Simulation summary

MoO(NH)Cl<sub>3</sub>* → MoONCl<sub>3</sub>* + H* on the Mo/N-terminated β-Mo<sub>2</sub>N(001) surface
functional: harmonic transition-state theory on rev-vdW-DF2
remark: this method missed its lab check on barriers; a much lower path may exist
log10(k<sub>f</sub>/s⁻¹) at 200 °C: -3.7
log10(k<sub>f</sub>/s⁻¹) at 300 °C: -0.5
log10(k<sub>f</sub>/s⁻¹) at 400 °C: 1.7
log10 k<sub>b</sub> (s⁻¹ per site, unit coverages) at 300 °C: 3.0

reaction Ti(N(CH3)2)(Cp)* → Ti(N(CH3)2)* + (Cp)* on Al-terminated Al3Ti(110)
functional: harmonic transition-state theory on optB88-vdW//rev-vdW-DF2
remark: the same calculation in rev-vdW-DF2 missed its lab check on barriers; the program warned about an electronic state
log10(k<sub>f</sub>/s⁻¹) at 200 °C: -9.3
log10(k<sub>f</sub>/s⁻¹) at 300 °C: -5.3
log10(k<sub>f</sub>/s⁻¹) at 400 °C: -2.4
log10 k<sub>b</sub> (s⁻¹ per site, unit coverages) at 300 °C: 6.7

elementary step Al(CH3)2Cl* + RuF5* → Al(CH3)2ClF* + RuF4* on Al-terminated RuAl(100)
functional: harmonic transition-state theory on r²SCAN+rVV10//rev-vdW-DF2
remark: the same calculation in rev-vdW-DF2 missed its lab check on barriers
log10 k<sub>fwd</sub> (s⁻¹ per site, unit coverages) at 200 °C: 8.0
log10 k<sub>fwd</sub> (s⁻¹ per site, unit coverages) at 300 °C: 9.0
log10 k<sub>fwd</sub> (s⁻¹ per site, unit coverages) at 400 °C: 9.6
log10 k<sub>b</sub> (s⁻¹ per site, unit coverages) at 300 °C: -10.7

CH<sub>3</sub>CH(CH<sub>3</sub>)CH<sub>3</sub> formation on Al/Ni-terminated NiAl(110) via Al(CH<sub>3</sub>CH(CH<sub>2</sub>)CH<sub>3</sub>) + H → Al + CH<sub>3</sub>CH(CH<sub>3</sub>)CH<sub>3</sub> (all species adsorbed)
functional: harmonic transition-state theory on RPBE//rev-vdW-DF2
log10 k<sub>fwd</sub> (s⁻¹ per site, unit coverages) at 200 °C: -6.4
log10 k<sub>fwd</sub> (s⁻¹ per site, unit coverages) at 300 °C: -2.9
log10 k<sub>fwd</sub> (s⁻¹ per site, unit coverages) at 400 °C: -0.5
log10 k<sub>b</sub> (s⁻¹ per site, unit coverages) at 300 °C: 2.3

MoO(OH)I<sub>2</sub>* dissociation into MoOI<sub>2</sub>* and OH* on Mo(321)
functional: harmonic transition-state theory on optB88-vdW//rev-vdW-DF2
remark: the same calculation in rev-vdW-DF2 missed its lab check on barriers; a bond is so stretched that an adsorbate may be little more than its pieces; the barrier may be far too high, as the path may not begin at the reactant's lowest pose
log10(k<sub>f</sub>/s⁻¹) at 200 °C: 8.9
log10(k<sub>f</sub>/s⁻¹) at 300 °C: 9.6
log10(k<sub>f</sub>/s⁻¹) at 400 °C: 10.1
log10 k<sub>b</sub> (s⁻¹ per site, unit coverages) at 300 °C: 3.9

SiBrCH<sub>3</sub>(ads) → CH<sub>3</sub>(ads) + SiBr(ads) on hexagonal MoSi<sub>2</sub>(10-11) (Si termination)
functional: harmonic transition-state theory on rev-vdW-DF2
remark: this method missed its lab check on barriers
log10(k<sub>f</sub>/s⁻¹) at 200 °C: 0.3
log10(k<sub>f</sub>/s⁻¹) at 300 °C: 2.5
log10(k<sub>f</sub>/s⁻¹) at 400 °C: 4.0
log10 k<sub>b</sub> (s⁻¹ per site, unit coverages) at 300 °C: 0.6

conversion of surface-bound cyclo[C(CHC)CHCHCHCHCH] to cyclo[C(CC)CHCHCHCHCH] by O adatoms, with OH* as co-product, on Ru(10-15)
functional: harmonic transition-state theory on rev-vdW-DF2
remark: this method missed its lab check on barriers
log10 k<sub>fwd</sub> (s⁻¹ per site, unit coverages) at 200 °C: -3.8
log10 k<sub>fwd</sub> (s⁻¹ per site, unit coverages) at 300 °C: -0.7
log10 k<sub>fwd</sub> (s⁻¹ per site, unit coverages) at 400 °C: 1.4
log10 k<sub>b</sub> (s⁻¹ per site, unit coverages) at 300 °C: 2.6

the reaction CH3N(C)CH2CN(CH2)CH3* + O* → CH3N(C)CH2CN(CH)CH3* + OH* on Ni(111)
functional: harmonic transition-state theory on r²SCAN+rVV10//rev-vdW-DF2
remark: the same calculation in rev-vdW-DF2 missed its lab check on barriers
log10 k<sub>fwd</sub> (s⁻¹ per site, unit coverages) at 200 °C: 3.3
log10 k<sub>fwd</sub> (s⁻¹ per site, unit coverages) at 300 °C: 5.1
log10 k<sub>fwd</sub> (s⁻¹ per site, unit coverages) at 400 °C: 6.4
log10 k<sub>b</sub> (s⁻¹ per site, unit coverages) at 300 °C: 3.6

CH<sub>3</sub>N(CH<sub>2</sub>)CHC(CH<sub>2</sub>)O* dissociation to CH<sub>2</sub>N(CH<sub>2</sub>)CHC(CH<sub>2</sub>)O* + H* at the (111) surface of copper
functional: harmonic transition-state theory on rev-vdW-DF2
remark: this method missed its lab check on barriers
log10(k<sub>f</sub>/s⁻¹) at 200 °C: 3.0
log10(k<sub>f</sub>/s⁻¹) at 300 °C: 4.6
log10(k<sub>f</sub>/s⁻¹) at 400 °C: 5.8
log10 k<sub>b</sub> (s⁻¹ per site, unit coverages) at 300 °C: 9.5

splitting of cyclo[CH<sub>2</sub>CH<sub>2</sub>CH<sub>2</sub>CH<sub>2</sub>CH] into cyclo[CH<sub>2</sub>CH<sub>2</sub>CH<sub>2</sub>CHCH] and atomic hydrogen on silicon-terminated PtSi(011) (all species adsorbed, axes b < a < c)
functional: harmonic transition-state theory on rev-vdW-DF2
remark: this method missed its lab check on barriers
log10(k<sub>f</sub>/s⁻¹) at 200 °C: 1.6
log10(k<sub>f</sub>/s⁻¹) at 300 °C: 3.6
log10(k<sub>f</sub>/s⁻¹) at 400 °C: 5.0
log10 k<sub>b</sub> (s⁻¹ per site, unit coverages) at 300 °C: 1.3

Si<sub>3</sub>H<sub>8</sub>* → SiH<sub>3</sub>SiH<sub>2</sub>* + SiH<sub>3</sub>* on Si-terminated IrSi(011) (b < a < c)
functional: harmonic transition-state theory on optB88-vdW//rev-vdW-DF2
remark: the same calculation in rev-vdW-DF2 missed its lab check on barriers; it probably has a faster way to split; only an estimate, as no saddle converged
log10(k<sub>f</sub>/s⁻¹) at 200 °C: 8.6
log10(k<sub>f</sub>/s⁻¹) at 300 °C: 9.1
log10(k<sub>f</sub>/s⁻¹) at 400 °C: 9.4
common logarithm of the reaction probability per molecule striking the surface from the gas at 300 °C: -2.4

the reaction NbCl5* + Si* → NbCl4* + SiCl* on Si-terminated NbSi2(10-12)
functional: harmonic transition-state theory on rev-vdW-DF2
remark: this method missed its lab check on barriers; the saddle has no imaginary mode on a rigid slab
log10 k<sub>fwd</sub> (s⁻¹ per site, unit coverages) at 200 °C: 0.7
log10 k<sub>fwd</sub> (s⁻¹ per site, unit coverages) at 300 °C: 2.7
log10 k<sub>fwd</sub> (s⁻¹ per site, unit coverages) at 400 °C: 4.1
log10 k<sub>b</sub> (s⁻¹ per site, unit coverages) at 300 °C: -3.1

surface reaction SiClN(C(CH<sub>3</sub>)(NCH(CH<sub>3</sub>)<sub>2</sub>))(CH(CH<sub>3</sub>)<sub>2</sub>)(ads) → SiN(C(CH<sub>3</sub>)(NCH(CH<sub>3</sub>)<sub>2</sub>))(CH(CH<sub>3</sub>)<sub>2</sub>)(ads) + Cl(ads) on NiSi(111) with Ni/Si termination
functional: harmonic transition-state theory on rev-vdW-DF2
remark: this method missed its lab check on barriers; the surface itself rearranges
log10(k<sub>f</sub>/s⁻¹) at 200 °C: 9.7
log10(k<sub>f</sub>/s⁻¹) at 300 °C: 10.3
log10(k<sub>f</sub>/s⁻¹) at 400 °C: 10.7

reaction Cu(P(CH3)3)(Cp)* → Cu(cyclo[CCHCHCHCH])(P(CH3)3)* + H* on Al-terminated θ-CuAl2(001)
functional: harmonic transition-state theory on optB88-vdW//rev-vdW-DF2
remark: the same calculation in rev-vdW-DF2 missed its lab check on barriers
log10(k<sub>f</sub>/s⁻¹) at 200 °C: 3.2
log10(k<sub>f</sub>/s⁻¹) at 300 °C: 4.9
log10(k<sub>f</sub>/s⁻¹) at 400 °C: 6.2
log10 k<sub>b</sub> (s⁻¹ per site, unit coverages) at 300 °C: 2.8
common logarithm of the reaction probability per molecule striking the surface from the gas at 300 °C: 0.0

the reaction cyclo[CCCCHCHCH]* → CCHCHCHCC* on Ir(111)
functional: harmonic transition-state theory on rev-vdW-DF2
remark: this method missed its lab check on barriers
log10(k<sub>f</sub>/s⁻¹) at 200 °C: 3.3
log10(k<sub>f</sub>/s⁻¹) at 300 °C: 5.0
log10(k<sub>f</sub>/s⁻¹) at 400 °C: 6.3
lg(k<sub>rev</sub>/s⁻¹) at 300 °C: -1.7

the reaction Rh(cyclo[CCHCHCHCH])(C2H4)2* → Rh(C2H4)2* + cyclo[CCHCHCHCH]* on Rh(211)
functional: harmonic transition-state theory on RPBE//rev-vdW-DF2
remark: no saddle, and the path may rise further
log10(k<sub>f</sub>/s⁻¹) at 200 °C: 7.7
log10(k<sub>f</sub>/s⁻¹) at 300 °C: 8.8
log10(k<sub>f</sub>/s⁻¹) at 400 °C: 9.6

the reaction TaBr4* → TaBr3* + Br* on Al-terminated Al3Ta(110)
functional: harmonic transition-state theory on optB88-vdW//rev-vdW-DF2
remark: the same calculation in rev-vdW-DF2 missed its lab check on barriers
log10(k<sub>f</sub>/s⁻¹) at 200 °C: 9.3
log10(k<sub>f</sub>/s⁻¹) at 300 °C: 9.9
log10(k<sub>f</sub>/s⁻¹) at 400 °C: 10.4
log10 k<sub>b</sub> (s⁻¹ per site, unit coverages) at 300 °C: 8.1

the reaction CH2CH* → C2H2* + H* on N/Ti-terminated TiN(100)
functional: harmonic transition-state theory on r²SCAN+rVV10//rev-vdW-DF2
remark: the same calculation in rev-vdW-DF2 missed its lab check on barriers
log10(k<sub>f</sub>/s⁻¹) at 200 °C: -4.3
log10(k<sub>f</sub>/s⁻¹) at 300 °C: -1.6
log10(k<sub>f</sub>/s⁻¹) at 400 °C: 0.4
log10 k<sub>b</sub> (s⁻¹ per site, unit coverages) at 300 °C: 10.5

dissociation of adsorbed SiCl<sub>4</sub> into SiCl<sub>3</sub>* and Cl* on Si-terminated NiSi<sub>2</sub>(111)
functional: harmonic transition-state theory on RPBE//rev-vdW-DF2
remark: the reactant is unbound in this method, so this means little
log10(k<sub>f</sub>/s⁻¹) at 200 °C: 1.3
log10(k<sub>f</sub>/s⁻¹) at 300 °C: 3.2
log10(k<sub>f</sub>/s⁻¹) at 400 °C: 4.5

the reaction P2* → 2 P* on Si-terminated C54-TiSi2(111)
functional: harmonic transition-state theory on optB88-vdW//rev-vdW-DF2
remark: the same calculation in rev-vdW-DF2 missed its lab check on barriers
log10(k<sub>f</sub>/s⁻¹) at 200 °C: 9.3
log10(k<sub>f</sub>/s⁻¹) at 300 °C: 9.9
log10(k<sub>f</sub>/s⁻¹) at 400 °C: 10.2
log10 k<sub>b</sub> (s⁻¹ per site, unit coverages) at 300 °C: 8.5

surface reaction WO(OH)_ads → WO_ads + OH_ads on tetragonal WSi<sub>2</sub>(112), Si termination
functional: harmonic transition-state theory on r²SCAN+rVV10//rev-vdW-DF2
remark: the same calculation in rev-vdW-DF2 missed its lab check on barriers
log10(k<sub>f</sub>/s⁻¹) at 200 °C: 6.7
log10(k<sub>f</sub>/s⁻¹) at 300 °C: 7.7
log10(k<sub>f</sub>/s⁻¹) at 400 °C: 8.4
log10 k<sub>b</sub> (s⁻¹ per site, unit coverages) at 300 °C: 6.0

surface reaction Ti(CH3)Cl3* + AlCl3* → Ti(CH3)Cl2* + AlCl4* on the Al-terminated γ-TiAl(110) surface
functional: harmonic transition-state theory on RPBE//rev-vdW-DF2
remark: further bonds break past the saddle
log10 k<sub>fwd</sub> (s⁻¹ per site, unit coverages) at 200 °C: 3.2
log10 k<sub>fwd</sub> (s⁻¹ per site, unit coverages) at 300 °C: 4.8
log10 k<sub>fwd</sub> (s⁻¹ per site, unit coverages) at 400 °C: 6.0

reaction W(N(CH3)2)* → W(CH3NCH2)* + H* on W(110)
functional: harmonic transition-state theory on RPBE//rev-vdW-DF2
log10(k<sub>f</sub>/s⁻¹) at 200 °C: 8.3
log10(k<sub>f</sub>/s⁻¹) at 300 °C: 9.2
log10(k<sub>f</sub>/s⁻¹) at 400 °C: 9.8
log10 k<sub>b</sub> (s⁻¹ per site, unit coverages) at 300 °C: 3.5

*N<sub>2</sub>H<sub>4</sub> + *Br → *NH<sub>2</sub>NH + *HBr step over N-terminated ε-phase TaN(10-11)
functional: harmonic transition-state theory on rev-vdW-DF2
remark: this method missed its lab check on barriers
log10 k<sub>fwd</sub> (s⁻¹ per site, unit coverages) at 200 °C: -5.2
log10 k<sub>fwd</sub> (s⁻¹ per site, unit coverages) at 300 °C: -1.9
log10 k<sub>fwd</sub> (s⁻¹ per site, unit coverages) at 400 °C: 0.4
log10 k<sub>b</sub> (s⁻¹ per site, unit coverages) at 300 °C: 7.4

reaction TaCp(CO)3* → Ta(CO)3* + (Cp)* on Si-terminated TaSi2(10-12)
functional: harmonic transition-state theory on RPBE//rev-vdW-DF2
remark: the surface itself rearranges; the barrier may be far too high, as the path may not begin at the reactant's lowest pose; no saddle was found on the path
log10(k<sub>f</sub>/s⁻¹) at 200 °C: -1.7
log10(k<sub>f</sub>/s⁻¹) at 300 °C: 1.2
log10(k<sub>f</sub>/s⁻¹) at 400 °C: 3.3
log10 k<sub>b</sub> (s⁻¹ per site, unit coverages) at 300 °C: -0.8

NH<sub>2</sub>(a) → NH(a) + H(a) on CoAl(110)-Al/Co
functional: harmonic transition-state theory on optB88-vdW//rev-vdW-DF2
remark: the same calculation in rev-vdW-DF2 missed its lab check on barriers
log10(k<sub>f</sub>/s⁻¹) at 200 °C: 8.5
log10(k<sub>f</sub>/s⁻¹) at 300 °C: 9.4
log10(k<sub>f</sub>/s⁻¹) at 400 °C: 9.9
log10 k<sub>b</sub> (s⁻¹ per site, unit coverages) at 300 °C: 3.2

the reaction Al(N(CH3)2)Br2* → Al(N(CH3)2)Br* + Br* on Al/Sc-terminated Al3Sc(111)
functional: harmonic transition-state theory on optB88-vdW//rev-vdW-DF2
remark: the same calculation in rev-vdW-DF2 missed its lab check on barriers
log10(k<sub>f</sub>/s⁻¹) at 200 °C: 12.5
log10(k<sub>f</sub>/s⁻¹) at 300 °C: 12.7
log10(k<sub>f</sub>/s⁻¹) at 400 °C: 12.8
log10 k<sub>b</sub> (s⁻¹ per site, unit coverages) at 300 °C: 10.3
common logarithm of the reaction probability per molecule striking the surface from the gas at 300 °C: 0.0